HSE06 predicts that F_O–V_Al in θ-alumina in C2/m (global-minimum configuration found for each charge state) (remark: not checked against measurements) has a lowest principal value of the elastic dipole (positive if it expands the crystal) (charge -2, Fermi level at the valence band top) of -20.2 eV, a middle principal value of the elastic dipole (positive if it expands the crystal) (charge -2, Fermi level at the valence band top) of 2.3 eV and a highest principal value of the elastic dipole (positive if it expands the crystal) (charge -2, Fermi level at the valence band top) of 9.3 eV. harmonic transition-state theory on RPBE//rev-vdW-DF2 gives Ir(C2H4)F5* → IrF5* + C2H4* on Ir(111) (remark: only an estimate, as no saddle converged) a log10 of the forward rate constant in s⁻¹ (200 °C) of -3.9, a log10 of the forward rate constant in s⁻¹ (300 °C) of -0.5, a log10 of the forward rate constant in s⁻¹ (400 °C) of 1.9 and a log10 of the backward rate constant in s⁻¹ (300 °C, per site at unit coverages) of 1.7. HSE06 ΔSCF on r2SCAN+rVV10 geometries predicts that a Sn atom (in C8H25N4Sn; bonded to 4 N, and to 2 O of the surface) of reacted Sn(NMe2)4 (turned into C8H25N4Sn (with H from the slab, on Hf and O)) on a-HfO2 with OH coverage of 6.7 nm⁻² (adsorbed at a surface density of 0.84 × 10¹⁴ per cm²) (remark: its lab check passed, but had no case like this; one small patch, and a learned potential made the glass; its calibration, in a metal, may not carry over; other products may be lower) has a core-level Sn 3d5/2 binding energy (from the vacuum level of the adsorbate-free surface, calibrated to one measured line) of 491.31 eV. HSE06 on r2SCAN geometries gives a Ga atom (bonded to 4 O; 2.00 Å from the defect) at an O vacancy (charge +2; the missing O was bonded to 2 Ga and 1 Zn; nearest metals Ga at 1.9 Å, Zn at 1.9 Å, Ga at 2.0 Å, Zn at 3.2 Å and Zn at 3.3 Å) in amorphous InGaZnO4 (cooled at 3 K/ps) (remark: such values missed their lab check; a learned potential made the glass; the sign means little, as η is near 1) a quadrupole coupling C_Q of ⁷¹Ga of -31.1 MHz. rev-vdW-DF2 predicts that an ordered monolayer of the alcohol C8H18O (R-OH → RO* + ½ H2, R = octyl) on bare (0001)-oriented cobalt surface (molecular coverage 4.76 nm⁻², 1 per periodic cell) (remark: this kind of calculation missed its lab check; such changes were mostly too negative) has a change in work function on coating of -2.07 eV. unimolecular rate theory on r2SCAN-D4//PBE0-D3(BJ) predicts that gaseous CH2NH (partial pressure 10 Pa in 100 Pa of N2) (remark: the same calculation in ωB97M-V missed its lab check on main-group rates) has a log10 of an upper bound on the total one-step unimolecular decomposition rate in s⁻¹ (100 °C) of -35.5, a log10 of an upper bound on the total one-step unimolecular decomposition rate in s⁻¹ (200 °C) of -25.4, a log10 of an upper bound on the total one-step unimolecular decomposition rate in s⁻¹ (300 °C) of -18.8 and a log10 of an upper bound on the total one-step unimolecular decomposition rate in s⁻¹ (400 °C) of -14.2. HSE06 on r2SCAN geometries predicts that a Ga atom (neighbours O at 1.91, 1.91, 1.94, 1.98 and 2.00 Å; nearest metal Ga at 2.91 Å; 4.72 Å from the defect) at an O vacancy (charge +1; the missing O was bonded to 3 Ga; nearest metals Ga at 1.8 Å, Ga at 2.0 Å, Ga at 2.2 Å, Ga at 3.1 Å and Zn at 3.1 Å) in non-crystalline In–Ga–Zn oxide with [In]:[Ga]:[Zn] = 1:4:1 (remark: a learned potential made the glass; it may ionize in a larger cell; this form is never the stable one in HSE06) has a net s spin on the atom (in its PAW sphere) of 0.008 electrons, a net p spin on the atom (in its PAW sphere) of 0.005 electrons and a net d spin on the atom (in its PAW sphere) of 0.001 electrons. harmonic transition-state theory on optB88-vdW//rev-vdW-DF2 predicts that *Cu(C2H5) → *Cu + *C2H5 on Cu(111) (remark: the same calculation in rev-vdW-DF2 missed its lab check on barriers) has a log10 of the forward rate constant in s⁻¹ (200 °C) of 6.6, a log10 of the forward rate constant in s⁻¹ (300 °C) of 7.6, a log10 of the forward rate constant in s⁻¹ (400 °C) of 8.2 and a log10 of the backward rate constant in s⁻¹ (300 °C, per site at unit coverages) of 11.0. r2SCAN+rVV10 predicts that the 180° domain wall on (11-20) in R3c LiNbO3 (the Y wall, at +3% biaxial strain across the polar axis) has a mean bond length of Li (inside a domain) of 2.194 Å, a mean bond length of Nb (inside a domain) of 2.012 Å, a mean bond length of Li (at the wall) of 2.206 Å, a mean bond length of Nb (at the wall) of 2.002 Å, a mean bond length of Li (at the moving wall's transition state) of 2.192 Å and a mean bond length of Nb (at the moving wall's transition state) of 2.003 Å. DD-RSH-CAM predicts that a Ru_i center in anatase titanium dioxide (remark: a lower state may be missing; less sure for a partly filled d or f shell; the guest may have taken a host atom's site; this method missed its lab check) has a transition level above valence band (+5/+4) of 2.07 eV, a transition level below conduction band (+5/+4) of 2.59 eV, a transition level above valence band (+4/+3) of 2.67 eV and a transition level below conduction band (+4/+3) of 1.99 eV. transition-state theory on r2SCAN+rVV10 gives the reaction O-H* + Si(nPr)Cl3 → O-SiCl3* + C3H8 (first ligand exchange) on a-SiO2 surface, OH coverage 4.1 nm⁻² (A = 1.45 nm² per surface cell) (remark: this method missed its lab check on barriers; one patch of a glass that a learned potential made) a log10 of the rate of crossing the barrier in s⁻¹ (from the gas at 1 Torr, per free site, 100 °C) of -17.6, a log10 of the rate of crossing the barrier in s⁻¹ (from the gas at 1 Torr, per free site, 200 °C) of -14.1, a log10 of the rate of crossing the barrier in s⁻¹ (from the gas at 1 Torr, per free site, 300 °C) of -11.8, a log10 of the rate of crossing the barrier in s⁻¹ (from the gas at 1 Torr, per free site, 400 °C) of -10.1, a log10 of the rate constant of crossing the barrier in s⁻¹ (from the adsorbed state, 100 °C) of -14.4 and a log10 of the rate constant of crossing the barrier in s⁻¹ (from the adsorbed state, 200 °C) of -8.8. ωB97X-D3(BJ) gives gaseous TiCl3(NEt2)⁺ (doublet, cation of: trichloro(diethylamido)titanium) (remark: the ion is at best metastable) a zero-point energy of 3.915 eV. ωB97M-V//PBE0-D3(BJ) predicts that the gas-phase reaction Ru(Me-amd)2(CO)2 → Ru(Me-amd)(CO)2 + Me-amd (Me-amd: N,N'-dimethylacetamidinato) (remark: not checked against measurements; unsure, as CCSD(T) disagrees) has a bond dissociation enthalpy at 298 K of 296.3 kJ/mol, a Gibbs energy of reaction at 298 K and 1 bar of 230 kJ/mol, a Gibbs energy of reaction at 500 K and 1 bar of 182 kJ/mol and a Gibbs energy of reaction at 700 K and 1 bar of 134 kJ/mol. B2GP-PLYP-D3(BJ)//ωB97X-D3(BJ) gives the gas-phase dissociative ionization e⁻ + CoO2 → CoO + O⁺ + 2 e⁻ (remark: not checked against measurements; a ground state's spin is unsure; spin-contaminated) a thermochemical threshold energy at 0 K of 17.61 eV. rev-vdW-DF2 with HSE06 band edges gives a Be_Ga center in CuAu-ordered Ga0.5Al0.5As (ordered compound, μi set to the pure elements) (remark: not checked against measurements) a formation energy with Fermi level in mid gap of 0.14 eV and a most stable charge with Fermi level in mid gap of -1 e. HSE06 on r2SCAN geometries gives a hydroxyl's H at interstitial H (charge -1; with two electrons trapped on metals) in non-crystalline In–Ga–Zn oxide with [In]:[Ga]:[Zn] = 2:2:1 (remark: such values missed their lab check, which had only other elements; a learned potential made the glass; some sites may ionize in a larger cell; some sites aren't minima in HSE06; some sites include a lasting rearrangement of the glass; most sites are probably less stable than at charge +1) a size of the quadrupole coupling C_Q of ²H (mean over 32 sites) of 0.237 MHz, a size of the quadrupole coupling C_Q of ²H (lowest of 32 sites) of 0.115 MHz, a size of the quadrupole coupling C_Q of ²H (highest of 32 sites) of 0.313 MHz, a scatter (1σ) of the size of the quadrupole coupling C_Q of ²H (over 32 sites) of 0.043 MHz, a size of the quadrupole coupling C_Q of ²H (mean over the 4 sites where its O is bonded to 2 In) of 0.246 MHz and a size of the quadrupole coupling C_Q of ²H (mean over the 4 sites where its O is bonded to 2 In and 1 Ga) of 0.250 MHz. HISS gives a substitutional nitrogen impurity (N_O) in amorphous In-Ga-Zn-O of composition In:Ga:Zn = 1:1:2 (in place of an O atom that was bonded to Zn at 1.97 and 2.07 Å and In at 2.13 and 2.29 Å, Fermi level at the bottom of the conduction band, with 1/2 N2 and 1/2 O2 as references) (remark: a learned potential made the glass; not checked against measurements, and a related check on crystals missed; a single hole may be bound too weakly; one site in one model) a formation energy (charge 0) of 4.96 eV. DD-r2SCAN predicts that a Hg_Ge center in diamond-cubic germanium in Fd-3m (μ_tot(q = 0) = 2 μB, μ_tot(q = -1) = 1 μB) (remark: the spin is unsure; depends on the cell's size; such values missed their lab check) has an emission width at 0 K (electron capture at charge 0) of 0.05 eV and an emission width at 0 K (hole capture at charge -1) of 0.04 eV. harmonic transition-state theory on rev-vdW-DF2 gives CCCO* → C2* + CO* on Ru(10-15) (remark: this method missed its lab check on barriers) a log10 of the forward rate constant in s⁻¹ (200 °C) of 10.9, a log10 of the forward rate constant in s⁻¹ (300 °C) of 11.3, a log10 of the forward rate constant in s⁻¹ (400 °C) of 11.6 and a log10 of the backward rate constant in s⁻¹ (300 °C, per site at unit coverages) of 2.3. ωB97M-V//ωB97X-D3(BJ) predicts that the fragmentation of gaseous CH2FCH2F⁺ to CH2FCHF⁺ and a neutral H atom (parent molecule: 1,2-difluoroethane) (remark: not checked against measurements) has a dissociation energy at 0 K of 1.33 eV. HSE06-D3(BJ) on r2SCAN+rVV10 geometries predicts that one Xe atom on free-standing monolayer h-BN with a six-atom hole (one ring) whose 6 rim atoms each carry one H (at the equilibrium physisorption geometry) has a calculated gap between the filled and empty levels at Γ (in a periodic sheet of 72 atoms) of 5.68 eV. r2SCAN ΔSCF gives an O atom (of a hydroxyl; neighbours In at 2.18 Å (which has 6 O), In at 2.30 Å (6 O), In at 2.42 Å (5 O); H at 0.972 Å; 0.97 Å from the defect) at interstitial H (charge -1; as a hydroxyl; nearest metals In at 2.7 Å, In at 2.8 Å, In at 2.9 Å, In at 3.0 Å and Zn at 3.1 Å) in amorphous In-Ga-Zn oxide (In:Ga:Zn = 3:1:1) (remark: a learned potential made the glass; metals trap two of the electrons, and in HSE06 such forms are almost never as stable as charge +1; includes a lasting rearrangement of the glass; without the cell's charged background, about 0.2 eV higher per unit of positive charge) a core-level O 1s binding-energy shift (relative to its element's mean in the defect-free film) of 0.85 eV. r2SCAN-D4//ωB97X-D3(BJ) gives the gas-phase dissociative ionization e⁻ + Hf(MeCp)2Me(OMe) → Hf(MeCp)2Me⁺ + OCH3 + 2 e⁻ (remark: not checked against measurements) a thermochemical threshold energy at 0 K of 9.97 eV. r2SCAN+rVV10 gives polar orthorhombic (Pca21) HfO2 with Dy on 12.5% of the cation sites and compensating vacancies on 3.12% of the O sites (stress-free, one quasi-random Hf28Dy4O62 cell, single domain, axis 1 the long one and 3 along the polarization as counted from fluorite) (remark: not checked against measurements) an elastic constant C44 of 80 GPa, an elastic constant C55 of 60 GPa and an elastic constant C66 of 106 GPa. r2SCAN on HSE06 geometries gives Si_In–O_i in c-indium oxide (charge +2, spin 1/2, on the In site with 6 O at a mean 2.19 Å, about C1 symmetry, nucleus: In with 6 O at 2.10 to 2.31 Å, 3.22 Å from the atom with the most spin) (remark: the isotropic part lacks core polarization) an isotropic ¹¹⁵In hyperfine coupling a of -34.3 MHz and an axial ¹¹⁵In hyperfine coupling b (A∥ = a + 2b) of 1.96 MHz. LAK on r2SCAN geometries predicts that an H atom (neighbours Ga at 1.71 Å (which has 4 O), In at 2.00 Å (4 O); nearest O at 2.52 and 2.66 Å) at an O vacancy holding one H (charge +1; as H on metal; the missing O was bonded to 1 In and 2 Ga; nearest metals Ga at 1.8 Å, In at 2.1 Å, Ga at 2.8 Å, Ga at 3.2 Å and Ga at 3.2 Å) in non-crystalline In–Ga–Zn oxide with [In]:[Ga]:[Zn] = 1:3:2 (remark: such values missed their lab check, which had only other elements; a learned potential made the glass) has a quadrupole coupling C_Q of ²H of 0.044 MHz and a field-gradient asymmetry η of 0.62. binary-encounter-Bethe (BEB) theory on Hartree-Fock orbitals with an ωB97M-V threshold predicts that gaseous CO2 (name: carbon dioxide) (remark: not checked against measurements) has an electron energy at the peak of the ionization cross section of 105 eV. ωB97M-V//ωB97X-D3(BJ) gives the gas-phase dissociative ionization e⁻ + BMe(OH) → BMe + OH⁺ + 2 e⁻ (remark: not checked against measurements) a thermochemical threshold energy at 0 K of 18.05 eV. PBE0-D3(BJ)//ωB97X-D3(BJ) gives the gas-phase ion-pair formation e⁻ + ZnCl(OMe) → ZnCl⁻ + OCH3⁺ (rearranged) + e⁻ (remark: not checked against measurements) a thermochemical threshold energy at 0 K of 8.56 eV. PBE0-D3(BJ) on r2SCAN+rVV10 geometries predicts that the reaction Si-O + HCl → Si-Cl + H-O of one molecule with one Si-O bond in a-Si2N2O (one site picked for a low-lying TS, d(Si–O) = 1.63 Å, ∠Si–O–Si = 122°, attacked Si bound to 3 O + 1 N, leaving O to 2 Si) (remark: barely checked against measurements; a learned potential made the glass; probably about 0.2 eV too low, to judge by coupled cluster on molecules; the attacked bond doesn't fully break) has a transition-state energy (relative to the free gas and the empty glass) of 0.78 eV and an activation barrier (from the molecule's lowest state beside the bond) of 0.86 eV. r2SCAN gives the (0001) extrinsic stacking fault in beryllium oxide in P63mc an expansion normal to the fault of 0.02 Å and a step in an electron's potential energy across the fault (going towards the cation face) of -0.401 eV. transition-state theory on HSE06-D3(BJ)//r2SCAN+rVV10 predicts that MoOF4 adsorbed on amorphous Ta2O5 with 4.7×10¹⁴ OH/cm² (surface cell area 1.27 nm², p = 10 Pa) (remark: not checked against measurements; includes a surface proton's move; one patch of a glass that a learned potential made; the slab has a lower form) has a log10 of the equilibrium fractional coverage by the intact molecule, ignoring reactions (250 °C) of 0.0.